DFT (LDA) run on MgCrO₂ (space group R-3m) (remark: not the ground state) finished: DOS at the Fermi level = 0.394 states/eV per atom, Fermi-surface average of v_F = 3.097 10⁵ m/s, spin polarization P close to the Fermi level = -45.39 %, maximum local spin moment = 1.961 Bohr magnetons
DFT (LDA) run on Pb₂BiNbO₆ (space group P4/mmm) finished: DOS at the Fermi level = 0.217 states/eV per atom
DFT (PBEsol) run on YGa₂ (space group P6/mmm) (remark: doubtful) finished: DOS at the Fermi level = 0.433 states/eV per atom, Fermi-surface average of v_F = 6.196 10⁵ m/s
LDA (VWN) run on VPtS₄ (space group P2/m) finished: DOS at the Fermi level = 0.416 states/eV per atom, spin polarization P close to the Fermi level = 83.46 %, maximum local spin moment = 1.015 Bohr magnetons